Calculated properties

r2SCAN+rVV10 run on Sr₈GeBi₅ (I4̄, #82) finished: DOS at E_F with SOC = 0.53 per eV per atom
r2SCAN+U shifted to the HSE06 gap run on Fe₂OF₂ (C2/c, #15) finished: photon energy at which the direct absorption coefficient reaches 1 μm⁻¹ = 3.90 eV, calculated absorption onset relative to the band gap = 1.17 eV, photon energy at which the direct absorption coefficient reaches 10 μm⁻¹ = 5.21 eV, direct optical absorption coefficient α at λ = 589 nm = 0.00 per μm, maximum theoretical PV efficiency for a 0.5-micrometer-thick absorber (direct absorption only) = 0.8 %